Simulation summary

- Mn2HfSnO6 in R3, In substituting for Mn (6-fold site), 1 in 8: SOGGA (remark: doubtful: the moment doesn't fit the electron count, so bands are partly filled on this k-mesh) net spin magnetic moment per cell 4.514 Bohr magnetons, maximum spin magnetic moment on a single atom 4.378 Bohr magnetons
- PtAu₃ in Pmm2, Va_{Au} (q = 0) (site 1 of 3), Pt-rich environment, 32 atoms per supercell: r2SCAN+rVV10 formation energy E_f 0.6 eV
- GdPt₂Ge₂(100) surface in P4/nmm, d_slab = 8.5 Å: HSE06 total magnetic moment per atom 1.4 μB/atom
- CuCd₂InS₄ in I4̄2m: PBEsol formation energy per atom -0.6 eV atom⁻¹
- Au₂Zn₃(101̄0) surface in P3̄m1, d_slab = 11.1 Å: PBEsol work function Φ 4.6 eV
- NaBGeO₄ in I4̄, Zn_{Na}, 1 out of 8: PBEsol substitutional energy 3.6 eV
- Sr7Ca3 in P-1: PBEsol formation energy per atom 0.0 eV atom⁻¹
- Pt₂Cu₅Ge in Pbam, Ag_{Pt}, 1 out of 8: r2SCAN+SOC DOS near E_F (about ±0.4 eV) 0.321 states/eV per atom
- beta-tungsten monoboride in Cmcm, C_{B}, 1 out of 14: LDA (remark: doubtful: it includes the strain energy of another functional's geometry) substitutional energy 2.7 eV
- Sc₂Ir₃Rh₃B₄ in P2/m, Pd_{Rh} (site 1 of 3), 1 out of 6: PBEsol substitutional energy 0.5 eV
- CsLiTeCl₆(112̄0) surface in P312, d_slab = 9.9 Å: WC (remark: doubtful: it includes the strain energy of another functional's geometry) surface energy σ 0.2 J m⁻²
- Ag₂Cr₃TaS₈ in R3̄m: PBEsol lattice constant a 7.228 Å, lattice parameter c 17.09 Å
- Ti₃NbGe₅Si₃ in P2, Zn_{Ge} (next to 4 Ge, 1 Nb, 5 Si and 4 Ti), 1 out of 15: optB88-vdW (remark: doubtful: it includes the strain energy of another functional's geometry) substitutional energy 0.1 eV
- NbMoSe3Te in Pmn21: rVV10 formation energy per atom -0.6 eV atom⁻¹
- LaZnIn in P6₃mc: HSE06 DOS near E_F (about ±0.4 eV) 0.181 states/eV per atom
- ordered Mg₀.₅Zn₀.₅La(110) surface in P4/mmm, d_slab = 8.0 Å: vdW-DF-cx (remark: doubtful: it includes the strain energy of another functional's geometry) surface energy σ 1.1 J m⁻²
- ordered In₀.₃₇₅Ga₀.₂₅Al₀.₃₇₅As in Cm: HSE06 computed width of the largest electronic gap close to E_F 1.206 eV, computed E_gap (HOMO-LUMO) 1.206 eV
- Pd₂PtB₂ in C2: BLYP (remark: doubtful: it includes the strain energy of another functional's geometry) enthalpy of mixing ΔH_mix from the R3̄c end members Pt₃B₂ and Pd₃B₂ -32.10 meV/atom
- Zr₃Ta₃Al₂C₄ in P3m1, Va_{Zr} (q = 0) (site 3 of 3), 36-atom supercell: r2SCAN+SOC DOS near E_F (about ±0.4 eV) 0.298 states/eV per atom
- Ni₂SnAs(001) surface in Pmmn, d_slab = 6.5 Å: PBEsol+DMFT largest paramagnetic-state d-shell local moment at long times 0.056 Bohr magnetons, largest instantaneous d-shell magnetic moment 0.971 Bohr magnetons, quasiparticle mass enhancement 1.219
- Na₂Li₂SrP₂(112̄0) surface in R3̄m, d_slab = 6.6 Å: HSE06 electron affinity (EA) 2.6 eV
- ordered In₀.₄Ga₀.₆P₀.₄Sb₀.₆(010) surface in Cm, d_slab = 4.2 Å: PBEsol+D3(BJ) (remark: doubtful: it includes the strain energy of another functional's geometry) surface energy σ 0.7 J m⁻²
- ordered Ge₀.₅Si₀.₅O₂ in I4₁md: GW (G₀W₀@PBE) computed width of the largest electronic gap close to E_F 5.624 eV, computed E_gap (HOMO-LUMO) 5.624 eV
- K2NaZnF6, (110) film, about 9 Å thick, with Cl for the outermost F: HSE03 DOS near E_F (about ±0.2 eV) 0.102 states/eV per atom